amorphous In-Ga-O with In:Ga = 2:1, O atom (bonded to 3 In and 1 Ga; 2.79 Å from the defect) at an O vacancy (charge +2; the missing O was bonded to 4 In; nearest metals In at 2.3 Å, In at 2.3 Å, In at 2.5 Å, In at 2.7 Å and Ga at 3.8 Å); r2SCAN (remark: such values missed their lab check; a learned potential made the glass); C_Q(¹⁷O): -3.31 MHz; asymmetry ηQ of the quadrupole coupling tensor: 0.46
amorphous multicomponent oxide with In, Ga and Zn cations in a mole ratio of 5:1:6, O atom (bonded to 4 Zn; 3.23 Å from the defect) at an O vacancy (charge +2; the missing O was bonded to 2 In and 2 Zn; nearest metals Zn at 2.1 Å, In at 2.2 Å, In at 2.6 Å, Zn at 2.8 Å and Zn at 3.1 Å); r2SCAN (remark: such values missed their lab check; a learned potential made the glass; the sign means little, as η is near 1); C_Q(¹⁷O): -3.23 MHz; asymmetry ηQ of the quadrupole coupling tensor: 1
amorphous multicomponent oxide with In, Ga and Zn cations in a mole ratio of 1:2:1, O atom (bonded to 2 Ga and 1 Zn at 1.83 to 1.94 Å), defect-free, quenched sample 6; r2SCAN (remark: such values missed their lab check; a learned potential made the glass); C_Q(¹⁷O): 4.07 MHz; asymmetry ηQ of the quadrupole coupling tensor: 0.83
amorphous multicomponent oxide with In, Ga and Zn cations in a mole ratio of 1:4:1, O atom (bonded to 3 Ga at 1.88 to 1.90 Å), defect-free, quenched sample 6; HSE06 on r2SCAN geometries (remark: such values missed their lab check; a learned potential made the glass); C_Q(¹⁷O): 6.43 MHz
amorphous multicomponent oxide with In, Ga and Zn cations in a mole ratio of 2:1:3, O atom (bonded to 2 In, 1 Ga and 1 Zn; 3.01 Å from the defect) at an O vacancy (charge 0; the missing O was bonded to 2 In and 1 Zn; nearest metals In at 2.0 Å, Zn at 2.3 Å, In at 2.6 Å, Zn at 2.6 Å and In at 3.0 Å); LAK on r2SCAN geometries (remark: such values missed their lab check; a learned potential made the glass; it may ionize in a larger cell); C_Q(¹⁷O): 2.33 MHz
amorphous multicomponent oxide with In, Ga and Zn cations in a mole ratio of 2:3:1, O atom (bonded to 3 Ga; 1.86 Å from the defect) at an O vacancy holding two H (charge +2; as one H on metal and a hydroxyl; the missing O was bonded to 1 In and 2 Ga; nearest metals Ga at 1.9 Å, In at 1.9 Å, Ga at 3.1 Å, Ga at 3.2 Å and Ga at 3.6 Å); LAK on r2SCAN geometries (remark: such values missed their lab check; a learned potential made the glass; includes a lasting rearrangement of the glass; the sign means little, as η is near 1); C_Q(¹⁷O): 2.61 MHz
amorphous multicomponent oxide with In, Ga and Zn cations in a mole ratio of 2:1:2, O atom (neighbours Ga at 1.88 Å (which has 5 O), Zn at 2.04 Å (4 O), In at 2.18 Å (4 O), In at 2.25 Å (6 O); 2.43 Å from the defect) at an O vacancy (charge +2; the missing O was bonded to 2 In and 1 Zn; nearest metals In at 1.7 Å, In at 2.4 Å, Zn at 2.8 Å, Ga at 3.1 Å and Zn at 3.5 Å); HSE06 on r2SCAN geometries (remark: such values missed their lab check; a learned potential made the glass); C_Q(¹⁷O): 2.90 MHz; asymmetry ηQ of the quadrupole coupling tensor: 0.43
amorphous In-Zn-O with In:Zn = 2:1, O atom (bonded to 4 In and 1 Zn at 2.13 to 2.50 Å), defect-free, quenched sample 4; HSE06 on r2SCAN geometries (remark: such values missed their lab check; a learned potential made the glass); C_Q(¹⁷O): -1.70 MHz
amorphous In-Zn-O with In:Zn = 1:3, O atom (bonded to 1 In and 3 Zn; 2.85 Å from the defect) at an O vacancy holding one H (charge +1; as H on metal; the missing O was bonded to 2 In and 2 Zn; nearest metals Zn at 1.9 Å, Zn at 2.2 Å, In at 2.4 Å, In at 2.4 Å and Zn at 3.1 Å); LAK on r2SCAN geometries (remark: such values missed their lab check; a learned potential made the glass); C_Q(¹⁷O): -3.00 MHz
amorphous Ga-Zn-O with Ga:Zn = 2:1, O atom (bonded to 3 Ga and 1 Zn; 3.41 Å from the defect) at an O vacancy holding one H (charge +1; as H on metal; the missing O was bonded to 2 Ga and 2 Zn; nearest metals Ga at 1.7 Å, Ga at 2.2 Å, Zn at 2.5 Å, Zn at 2.5 Å and Zn at 2.9 Å); HSE06 on r2SCAN geometries (remark: such values missed their lab check; a learned potential made the glass); C_Q(¹⁷O): -1.70 MHz
amorphous In-Zn-O with In:Zn = 1:2, O atom (bonded to 1 In and 2 Zn; to 1 In and 3 Zn without the defect; 1.48 Å from the defect) at interstitial H (charge +1; as a hydroxyl; nearest metals Zn at 2.3 Å, Zn at 2.4 Å, Zn at 2.5 Å, In at 2.6 Å and Zn at 2.7 Å); r2SCAN (remark: such values missed their lab check; a learned potential made the glass; includes a lasting rearrangement of the glass); C_Q(¹⁷O): 2.86 MHz; asymmetry ηQ of the quadrupole coupling tensor: 0.47
reduced-density amorphous InGaZnO4 (ρ = 4.75 g cm⁻³), O atom (neighbours In at 2.08 Å (which has 4 O), In at 2.10 Å (4 O), In at 2.17 Å (5 O); 2.58 Å from the defect) at an O vacancy holding one H (charge +1; as H on metal; the missing O was bonded to 2 In and 1 Ga; nearest metals Ga at 1.7 Å, In at 2.2 Å, In at 2.3 Å, Ga at 3.0 Å and Zn at 3.1 Å); r2SCAN (remark: such values missed their lab check; a learned potential made the glass); C_Q(¹⁷O): 5.64 MHz; asymmetry ηQ of the quadrupole coupling tensor: 0.07
amorphous multicomponent oxide with In, Ga and Zn cations in a mole ratio of 1:1:2, O atom (neighbours Ga at 1.93 Å (which has 4 O), Zn at 1.97 Å (3 O), Zn at 1.99 Å (4 O), Zn at 2.05 Å (4 O); 2.57 Å from the defect) at an O vacancy holding one H (charge +1; as H on metal; the missing O was bonded to 2 In and 2 Zn; nearest metals Zn at 1.7 Å, In at 2.2 Å, In at 2.5 Å, Zn at 2.7 Å and Ga at 3.2 Å); LAK on r2SCAN geometries (remark: such values missed their lab check; a learned potential made the glass); C_Q(¹⁷O): 2.64 MHz; asymmetry ηQ of the quadrupole coupling tensor: 0.43
amorphous Ga2O3, O atom (bonded to 3 Ga; 3.97 Å from the defect) (the lower in coupling of 2 such) at interstitial H (charge -1; as a hydroxyl; nearest metals Ga at 2.4 Å, Ga at 2.6 Å, Ga at 2.6 Å, Ga at 2.7 Å and Ga at 2.8 Å); HSE06 on r2SCAN geometries (remark: such values missed their lab check; a learned potential made the glass; metals trap two of the electrons; includes a lasting rearrangement of the glass); C_Q(¹⁷O): 4.93 MHz
amorphous In-Zn-O with In:Zn = 1:1, O atom (bonded to 2 In and 2 Zn at 1.98 to 2.20 Å), defect-free, quenched sample 6; HSE06 on r2SCAN geometries (remark: such values missed their lab check; a learned potential made the glass); C_Q(¹⁷O): 3.86 MHz
amorphous In-Ga-O with In:Ga = 1:2, O atom (bonded to 2 In and 2 Ga; 2.41 Å from the defect) at an O vacancy (charge +2; the missing O was bonded to 1 In and 2 Ga; nearest metals Ga at 1.8 Å, In at 2.1 Å, Ga at 2.6 Å, Ga at 3.2 Å and In at 3.3 Å); LAK on r2SCAN geometries (remark: such values missed their lab check; a learned potential made the glass; includes a lasting rearrangement of the glass); C_Q(¹⁷O): 2.37 MHz
amorphous Ga-Zn-O with Ga:Zn = 1:5, O atom (bonded to 1 Ga and 3 Zn at 2.03 to 2.12 Å), defect-free, quenched sample 6; r2SCAN (remark: such values missed their lab check; a learned potential made the glass); C_Q(¹⁷O): 3.11 MHz; asymmetry ηQ of the quadrupole coupling tensor: 0.20
amorphous multicomponent oxide with In, Ga and Zn cations in a mole ratio of 1:1:4, O atom (bonded to 2 In and 2 Zn; to 2 In and 1 Zn without the defect; 3.46 Å from the defect) at an O vacancy with one H 3.8 Å away (charge -1; as H on metal; the missing O was bonded to 1 In, 1 Ga and 2 Zn; the metals nearest to the vacant site are Zn at 1.6 Å, In at 1.6 Å, Zn at 2.1 Å, Zn at 2.4 Å and Ga at 2.9 Å); LAK on r2SCAN geometries (remark: such values missed their lab check; a learned potential made the glass; it may ionize in a larger cell; metals trap two of the electrons, and in HSE06 such forms are almost never as stable as charge +1; the sign means little, as η is near 1); C_Q(¹⁷O): 1.34 MHz
amorphous Ga-Zn-O with Ga:Zn = 5:1, O atom (bonded to 3 Ga at 1.85 to 1.87 Å), defect-free, quenched sample 8; HSE06 on r2SCAN geometries (remark: such values missed their lab check; a learned potential made the glass); C_Q(¹⁷O): 6.22 MHz
amorphous Ga-Zn-O with Ga:Zn = 1:1, O atom (bonded to 2 Ga and 1 Zn; 2.84 Å from the defect) at an O vacancy holding one H (charge +1; as H on metal; the missing O was bonded to 2 Ga and 1 Zn; nearest metals Ga at 1.6 Å, Ga at 2.0 Å, Zn at 2.5 Å, Zn at 3.1 Å and Zn at 3.3 Å); LAK on r2SCAN geometries (remark: such values missed their lab check; a learned potential made the glass); C_Q(¹⁷O): 3.74 MHz
amorphous Ga-Zn-O with Ga:Zn = 1:2, O atom (bonded to 2 Ga and 1 Zn; to 2 Ga and 2 Zn without the defect; 3.46 Å from the defect) at an O vacancy with one H 3.9 Å away (charge -1; as H on metal; the missing O was bonded to 1 Ga and 3 Zn; the metals nearest to the vacant site are Zn at 1.5 Å, Zn at 1.6 Å, Zn at 1.8 Å, Zn at 2.0 Å and Zn at 3.3 Å); HSE06 on r2SCAN geometries (remark: such values missed their lab check; a learned potential made the glass; metals trap two of the electrons, and in HSE06 such forms are almost never as stable as charge +1); C_Q(¹⁷O): 4.87 MHz
amorphous In-Ga-O with In:Ga = 1:5, O atom (bonded to 1 In and 2 Ga; 2.56 Å from the defect) at an O vacancy (charge +2; the missing O was bonded to 1 In and 2 Ga; nearest metals Ga at 2.1 Å, Ga at 2.4 Å, In at 2.5 Å, Ga at 3.6 Å and Ga at 3.6 Å); LAK on r2SCAN geometries (remark: such values missed their lab check; a learned potential made the glass; includes a lasting rearrangement of the glass); C_Q(¹⁷O): 2.71 MHz
amorphous multicomponent oxide with In, Ga and Zn cations in a mole ratio of 3:1:2, O atom (neighbours Ga at 1.93 Å (which has 5 O), In at 2.18 Å (6 O), In at 2.20 Å (6 O), In at 2.23 Å (5 O); 3.97 Å from the defect) at an O vacancy with one H 2.0 Å away (charge -1; as H on metal; the missing O was bonded to 3 In; the metals nearest to the vacant site are In at 1.7 Å, In at 1.7 Å, In at 2.2 Å, Ga at 3.6 Å and Ga at 3.6 Å); HSE06 on r2SCAN geometries (remark: such values missed their lab check; a learned potential made the glass; metals trap two of the electrons, and in HSE06 such forms are almost never as stable as charge +1); C_Q(¹⁷O): -3.19 MHz; asymmetry ηQ of the quadrupole coupling tensor: 0.51
amorphous In-Ga-Zn oxide (In:Ga:Zn = 10:1:1), O atom (bonded to 3 In; 3.95 Å from the defect) at interstitial H (charge -1; as a hydroxyl; nearest metals Ga at 2.7 Å, Zn at 2.7 Å, In at 2.8 Å, In at 3.0 Å and In at 3.2 Å); r2SCAN (remark: such values missed their lab check; a learned potential made the glass; it may ionize in a larger cell; metals trap two of the electrons, and in HSE06 such forms are almost never as stable as charge +1; includes a lasting rearrangement of the glass); C_Q(¹⁷O): 4.67 MHz; asymmetry ηQ of the quadrupole coupling tensor: 0.53